Simulation summary

r2SCAN+rVV10 gives Fe-doped antipolar orthorhombic Pbca HfO2 with 6.25% Fe on the cation sites and 1.56% charge-compensating O vacancies on the O sites (cell and ions relaxed to zero stress, single Hf30Fe2O63 SQS cell) (remark: not checked against measurements) a short lattice constant of the pseudocubic cell of 4.986 angstrom, an intermediate axis length of the pseudocubic unit cell of 5.050 angstrom and a longest pseudocubic axis of 5.202 angstrom. r2SCAN-D4//ωB97X-D3(BJ) predicts that the gas-phase ion-pair formation e⁻ + TaCl2(OMe) → TaCl2⁻ + OCH3⁺ (rearranged) + e⁻ (remark: not checked against measurements; a ground state's spin is unsure) has a 0 K thermochemical limit for the reaction of 11.16 eV. r2SCAN + T-matrix and Boltzmann transport predicts that Ta on Si's site in beta-Si3N4 (P63/m) (charge +1, no free-carrier scattering, 1e20 defects/cm³, averaged over directions) (remark: this method missed its lab check on dopants that give free carriers; the defect's scattering is probably a little low; this method makes the pure crystal's conductivity far too high) has a lattice thermal conductivity κ_L at 300 K including only the force-constant perturbation of the defect of 117 W m-1 K-1. transition-state theory on r2SCAN+rVV10 gives the etch step (*Ge)2GeCl2 + HCl(g) → (*Ge)GeCl3 + *GeH (HCl breaking the Ge-Ge back bond; once the site has reacted with 1 Cl2) on Ge(100)-(2×1) passivated with one Cl per dimer atom (two per dimer) (periodic surface cell, 1.28 nm² in area) (remark: this method missed its lab check on barriers; a lower path may exist; includes the strain of a crowded layer) a log10 of the pseudo-first-order rate constant in s⁻¹ per free site, from the gas at 1 Torr and 25 °C of -12.3, a log10 of the pseudo-first-order rate constant in s⁻¹ per free site, from the gas at 1 Torr and 250 °C of -5.6, a log10 of the pseudo-first-order rate constant in s⁻¹ per free site, from the gas at 1 Torr and 600 °C of -1.9 and a log10 of the surface reaction rate constant in s⁻¹ at 25 °C, from the adsorbed state of -5.5. ωB97X-D3(BJ) gives the gas-phase reaction HfCl4 + cyclo[OSiH2OSiH2OSiH2OSiH2] → Hf(OSiH2OSiH2OSiH2OSiH2Cl)Cl3 (second reactant: a molecular model of a siloxane ring of four Si; surface modeled: silica) a length of the reacting Hf–Cl bond in the first reactant of 2.31 angstrom, a Mayer bond index for the Hf-Cl bond that reacts in the first reactant of 1.17, a first reactant's Hirshfeld charge on hafnium of 0.66 e, a R_Si–O (reacting bond in reactant 2) of 1.63 angstrom, a BO_Mayer(Si–O) of the reacting bond in reactant 2 of 1.12 and a q_Hirshfeld(Si) at the reaction site in reactant 2 of 0.5 e. DFT (LDA) gives ZrO2:Ga (6.25 cat%) in the monoclinic P21/c phase with compensating V_O on 1.56% of sites (polar-phase (111) in-plane lattice, ε_∥ = +2%, this phase in its lowest-energy epitaxial orientation, single quasirandom Zr30Ga2O63 supercell) (remark: not checked against measurements) a short lattice constant of the pseudocubic cell of 4.920 angstrom, an intermediate axis length of the pseudocubic unit cell of 5.076 angstrom and a longest pseudocubic axis of 5.263 angstrom. harmonic transition-state theory on rev-vdW-DF2 gives the reaction IrO(cod)* → Ir(cod)* + O* on Ir(211) (cod: 1,5-cyclooctadiene) (remark: this method missed its lab check on barriers) a base-10 logarithm of the forward reaction rate constant in s⁻¹ at 200 °C of 9.8, a base-10 logarithm of the forward reaction rate constant in s⁻¹ at 300 °C of 10.4, a base-10 logarithm of the forward reaction rate constant in s⁻¹ at 400 °C of 10.9 and a lg(k_rev/s⁻¹) at 300 °C, site-normalised, unit coverages of 3.5. scalar-relativistic CCSD(T) gives a pair of neutral Na and Sn atoms in vacuum (energies in the center-of-mass system, collision at zero impact parameter, lowest state found) (remark: not checked against measurements) a r_min at 1 eV of 2.062 angstrom, a r_min at 3 eV of 1.873 angstrom, a r_min at 10 eV of 1.563 angstrom, a r_min at 30 eV of 1.271 angstrom, a r_min at 100 eV of 0.995 angstrom and a r_min at 300 eV of 0.749 angstrom. PBEsol + non-self-consistent spin-orbit coupling on rescaled r2SCAN geometries predicts that a freestanding (111) thin film (t = 4.05 nm) of Au (Fm-3m) (17-layer slab at 300 K, current in the [1-21] direction) (remark: not checked against measurements) has a Sharvin conductance per unit width with E_F shifted by -0.2 eV of 42.7 G₀/nm, a Sharvin conductance per unit width with E_F shifted by -0.1 eV of 43.2 G₀/nm, a Sharvin conductance per unit width with E_F shifted by +0.1 eV of 44.0 G₀/nm and a Sharvin conductance per unit width with E_F shifted by +0.2 eV of 44.2 G₀/nm. DFT (r2SCAN) predicts that gadolinium and silicon co-doped monoclinic ZrO2 (P21/c) on 12.5% and 6.25% of cation sites respectively, with 3.12% of O sites vacant for charge compensation (cell and ions relaxed to zero stress, single Zr26Gd4Si2O62 SQS cell) (remark: not checked against measurements; the polar phase is strongly distorted) has a total energy relative to the ferroelectric orthorhombic phase (Pca21) of -6.8 meV per formula unit. r2SCAN on HSE06 geometries predicts that a vacant Al site in α-Al2O3 (R-3c) (charge +1, spin 1, about C1 symmetry, nucleus: O with 1 O at 1.48 Å and 2 Al at 1.99 to 2.10 Å, 2.7 Å from the atom with the most spin) (remark: the state is in doubt) has an e²qQ/h for ¹⁷O of -20.4 MHz and an integrated spin magnetization in the atom's Voronoi volume of 0.063 electrons. r2SCAN with spin–orbit coupling predicts that GaNi2Mg3 (Fd-3m) (structure optimized with r2SCAN) has an areal ballistic conductance for transport normal to the (001) plane of 0.480 ×10¹⁵ S/m², an areal ballistic conductance for transport normal to the (110) plane of 0.503 ×10¹⁵ S/m² and an areal ballistic conductance for transport normal to the (111) plane of 0.479 ×10¹⁵ S/m².